Computed values

Formula & Space group & System & Theory & Remark & Result \\
\hline
FeCoGeSi & P2$_{1}$, #4 & - & r²SCAN + spin-orbit coupling & - & orbital moment μ$_{L}$ of Fe for spins parallel to [0.44 0 1] 0.025 μ_B; orbital moment μ$_{L}$ of Co for spins parallel to [0.44 0 1] 0.008 μ_B; orbital moment μ$_{L}$ of Fe for spins parallel to [1 0 −0.43] 0.021 μ_B; orbital moment μ$_{L}$ of Co for spins parallel to [1 0 −0.43] 0.005 μ_B \\
RbBe2F5 & C2 & at 300 K & DFT-r2SCAN & - & 4ph percentage of the scattering rate of heat-carrying modes 16; coherence contribution to lattice thermal conductivity in percent 17 \\
AgCr$_{2}$Te$_{4}$ & Fd$\bar{3}$m, #227 & point defect Va$_\text{Cr}^{0}$, Cr-rich conditions & r²SCAN+rVV10 & ends as Ag on Cr's site, 4.7 Å from a vacancy of Ag & E$_{f}$ 2.39 eV \\
CoGa & C2/m & - & r²SCAN + spin-orbit coupling & - & magnetocrystalline anisotropy K 0.0074 MJ/m³; anisotropy energy E$_{ani}$ 0.0011 meV per magnetic atom \\
Ba$_{3}$Te$_{2}$Se & P$\bar{3}$m1, #164 & - & HSE06 + spin-orbit coupling & - & σ$_{aa}$/τ at zero doping and T = 900 K 2.1e-05 ×10¹⁸ per Ω m s; intrinsic c-axis conductivity normalised by the relaxation time τ at 900 K 1.7e-05 ×10¹⁸ per Ω m s \\
AgVO$_{3}$·H$_{2}$O & Pnma, #62 & point defect Va$_\text{O}$, multiplicity 4, Wyckoff letter c, fractional position 0.45, 0.25, 0.84 & DD-RSH-CAM & - & (2+/+) defect level above the top of the valence band 1.21 eV \\
Zr$_{3}$O$_{3}$N$_{2}$ & Cm, #8 & point defect C$_\text{N}$, under growth conditions most conducive to the defect, on the 2a site at (0.09, 0, 0.18) & r²SCAN with HSE06 band edges & further charges may be stable & defect formation energy at the valence band maximum (q = +3) -1.82 eV; defect formation energy at the valence band maximum (q = +2) -0.03 eV \\
Ce3AuS6 & Cmc21 & 197Au Mössbauer spectrum & DFT-r2SCAN & - & gold quadrupole splitting Δ -1.11 mm/s; V$_{zz}$(Au) -10.2 ×10²¹ V/m²; Au quadrupolar asymmetry parameter η$_{Q}$ 0.39 \\
BaFe3Ge2 & P63/mmc & - & r²SCAN + spin-orbit coupling & - & magnetocrystalline anisotropy K 1.15 MJ/m³; anisotropy energy E$_{ani}$ 0.27 meV per magnetic atom \\
In$_{8}$SnBi$_{2}$ & Immm, #71 & - & DFT-r2SCAN & - & distance to the convex hull 82 meV atom⁻¹ \\
MoMnB3 & Cmcm & - & r²SCAN + spin-orbit coupling & - & Mn orbital moment for magnetization along the c axis 0.012 μ_B; local orbital moment on Mn for spin quantisation along the a axis 0.018 μ_B \\
SrBiS2F & P4/nmm & S on F's site & r²SCAN+rVV10 with HSE06 band edges & By its imaginary polar vibration the perfect crystal would distort at 0 K, and these numbers are for the undistorted form & (2+/+) defect level below the bottom of the conduction band 0.17 eV; (+/-) defect level below the bottom of the conduction band 0.11 eV \\
Ce$_{3}$PdPt$_{2}$Sn$_{3}$ & P$\bar{6}$2m, #189 & - & DFT-r2SCAN & - & V$_{zz}$(Pd) 1.16 ×10²¹ V/m²; Pd quadrupolar coupling magnitude 18.5 MHz; highest Pd NQR frequency 5.54 MHz; V$_{zz}$(Pt) 38.2 ×10²¹ V/m²; Pt quadrupolar asymmetry parameter η$_{Q}$ 0.00 \\
CoPd & Pmma, #51 & - & r²SCAN + spin-orbit coupling & - & magnetocrystalline anisotropy K 0.67 MJ/m³; anisotropy energy E$_{ani}$ 0.11 meV per magnetic atom; μ₀H_K 1.6 T; hardness parameter κ 0.85; theoretical maximum energy product 229 kJ/m³ \\
PbF$_{2}$(110)/SnSe(010) [Cmcm] heterostructure & - & - & r²SCAN+rVV10 with HSE06 band edges & - & conduction band discontinuity ΔE$_{c}$ (positive if higher in PbF$_{2}$) 1.95 eV \\
PtBi$_{3}$ & P2$_{1}$/m, #11 & - & r²SCAN+rVV10 & - & V$_{zz}$(Pt) -8.98 ×10²¹ V/m²; Pt quadrupolar asymmetry parameter η$_{Q}$ 0.70 \\
Fr$_{2}$YbAgF$_{6}$ & Fm$\bar{3}$m, #225 & - & DFT-r2SCAN & - & number of electrons in occupied 4d states per Ag atom 9.9; mean energy of the filled silver 4d states measured from the valence band edge -0.80 eV; number of electrons in occupied 5d states per Yb atom 1.1; mean energy of the filled ytterbium 5d states measured from the valence band edge -4.39 eV; number of electrons in occupied 4f states per Yb atom 13; mean energy of the filled ytterbium 4f states measured from the valence band edge -1.46 eV \\
CePd2Ge2 & I4/mmm & - & DFT-r2SCAN & - & upper limit of the phonon spectrum 244 cm-1; mean vibrational frequency 128 cm-1; Debye temperature from the mean lattice vibrational frequency 245 K; largest gap in the vibrational density of states (VDOS) 23 cm-1; ZPE 23.7 meV atom⁻¹; specific heat at constant volume at 298 K 0.241 J g⁻¹ K⁻¹ \\
MoTe$_{2}$/BiBrTe van der Waals heterostructure & - & - & r²SCAN+rVV10 with HSE06 band edges & - & conduction band discontinuity ΔE$_{c}$ (positive if higher in MoTe$_{2}$) 0.877 eV \\
YVO3 & P21/c & - & r²SCAN+U & - & net magnetization 0.00 μB per atom \\
NiPd$_{6}$Au$_{2}$ & C2/m, #12 & - & r²SCAN + spin-orbit coupling & - & magnetocrystalline anisotropy K 0.22 MJ/m³; anisotropy energy E$_{ani}$ 0.18 meV per magnetic atom; μ₀H_K 2.5 T; hardness parameter κ 2.36; theoretical maximum energy product 10 kJ/m³ \\
Fm-3m PbS(100) on Fm-3m Tl2PtCl6(100) & - & - & r²SCAN+rVV10 with HSE06 band edges & this method missed its lab check & conduction band discontinuity ΔE$_{c}$ (positive if higher in PbS) -0.04 eV \\
Sc$_{5}$MnCo$_{6}$ & Immm, #71 & - & r²SCAN + spin-orbit coupling & - & magnetocrystalline anisotropy K 0.064 MJ/m³; anisotropy energy E$_{ani}$ 0.010 meV per magnetic atom; μ₀H_K 0.44 T; hardness parameter κ 0.78; theoretical maximum energy product 27 kJ/m³ \\
Fe$_{2}$RuPt$_{8}$ & C2/m, #12 & - & DFT-r2SCAN & - & Ru quadrupolar asymmetry parameter η$_{Q}$ 0.20 \\
MgPtAuIn & P4mm, #99 & - & DFT-r2SCAN & - & V$_{zz}$(Pt) -1.94 ×10²¹ V/m²; Pt quadrupolar asymmetry parameter η$_{Q}$ 0.00 \\
Nb$_{3}$IrPt$_{2}$ & P4/mmm, #123 & 193Ir Mössbauer resonance & DFT-r2SCAN & - & iridium quadrupole splitting Δ 0.27 mm/s; V$_{zz}$(Ir) 1.78 ×10²¹ V/m²; Ir quadrupolar asymmetry parameter η$_{Q}$ 0.00 \\
double perovskite Ca$_{2}$CrSbO$_{6}$ & - & - & r²SCAN + spin-orbit coupling & - & magnetocrystalline anisotropy K 0.0057 MJ/m³ \\
La$_{3}$NiAu & C2/m, #12 & - & DFT-r2SCAN & - & Au quadrupolar coupling magnitude 258 MHz; highest Au NQR frequency 136 MHz \\
Ba2MgBiSb & Cmc21 & - & r²SCAN + spin-orbit coupling & The undoped crystal's own electrons and holes change the coefficient by 10 μV/K or more up to 10¹⁸ per cm³ at 900 K, and the second set's often at heavier doping and lower temperature too. Those values hang on the gap, and on giving electrons and holes the same relaxation time. r2SCAN usually makes a gap too narrow. HSE06 gives these bands a gap of 0.82 eV & intrinsic carrier density at 300 K 8.4e+12 per cm³ \\
EuIr$_{2}$Si$_{2}$ & I4/mmm, #139 & - & r²SCAN+U & - & Neel temperature 14 K; T$_{MF}$ 19 K; Curie–Weiss θ 16 K; magnon band width 2.9 meV; maximum magnon velocity 0.43 km s⁻¹ \\
Gd$_{3}$Sb$_{5}$O$_{12}$ & I$\bar{4}$3m, #217 & at 300 kelvin & DFT-r2SCAN & - & 50% quantile of the κ$_{L}$-weighted phonon frequency distribution for a 100 nm grain size 36 cm-1; 90% quantile of the κ$_{L}$-weighted phonon frequency distribution for a 100 nm grain size 198 cm-1 \\
Sb$_{2}$OSe$_{2}$ & C2/m, #12 & - & r²SCAN+rVV10 & - & square root of the a-axis mean-square displacement of Sb at 298 K 0.114 Å; RMS atomic displacement (Sb, b axis, 298 K) 0.111 Å; root-mean-square displacement of antimony along the c axis at 298 K 0.139 Å; square root of the a-axis mean-square displacement of O at 298 K 0.160 Å; RMS atomic displacement (O, b axis, 298 K) 0.076 Å; root-mean-square displacement of oxygen along the c axis at 298 K 0.096 Å \\